* gaseous MoHF5, name: pentafluorohydridomolybdenum: binary-encounter-Bethe (BEB) theory on G0W0 levels//ωB97X-D3(BJ) (remark: not checked against measurements) peak total electron-impact ionization cross section 10.4 Å², electron energy at the peak of the ionization cross section 114 eV
* gaseous SiF2ClI, name: chlorodifluoroiodosilane: binary-encounter-Bethe (BEB) theory on G0W0 levels//ωB97X-D3(BJ) (remark: this method missed its lab check) peak total electron-impact ionization cross section 12.4 Å²
* gaseous Mg(OH)(OiPr), name: hydroxo(isopropoxo)magnesium: binary-encounter-Bethe (BEB) theory on G0W0 levels//ωB97X-D3(BJ) (remark: this method missed its lab check) peak total electron-impact ionization cross section 15.6 Å²
* gaseous WOCl4(thf), name: tetrachlorooxo(tetrahydrofuran)tungsten: binary-encounter-Bethe (BEB) theory on G0W0 levels//ωB97X-D3(BJ) (remark: not checked against measurements) peak total electron-impact ionization cross section 32.2 Å², electron energy at the peak of the ionization cross section 74 eV
* gaseous SiH(NCO), name: hydrido(isocyanato)silicon: binary-encounter-Bethe (BEB) theory on G0W0 levels//ωB97X-D3(BJ) (remark: this method missed its lab check) peak total electron-impact ionization cross section 8.41 Å²
* gaseous ZrF2Cl2, name: dichlorodifluorozirconium: binary-encounter-Bethe (BEB) theory on G0W0 levels//ωB97X-D3(BJ) (remark: not checked against measurements) peak total electron-impact ionization cross section 12.4 Å², electron energy at the peak of the ionization cross section 84 eV
* gaseous InMe(OEt), name: ethoxo(methyl)indium: binary-encounter-Bethe (BEB) theory on Hartree-Fock orbitals with an ωB97M-V threshold (remark: this method missed its lab check) peak total electron-impact ionization cross section 14.1 Å²
* gaseous Ir(hfac)(cod), name: (1,5-cyclooctadiene)(hexafluoroacetylacetonato)iridium: binary-encounter-Bethe (BEB) theory on G0W0 levels//ωB97X-D3(BJ) (remark: not checked against measurements) peak total electron-impact ionization cross section 46.6 Å², electron energy at the peak of the ionization cross section 84 eV